Simulation summary

Within r²SCAN, HfCrNb2C4 in C2/m (spins alternating (010) planes) (remark: doubtful: it includes the strain energy of another functional's geometry) is found to have an energy relative to the ferromagnetic start of 28.38 meV per Cr atom.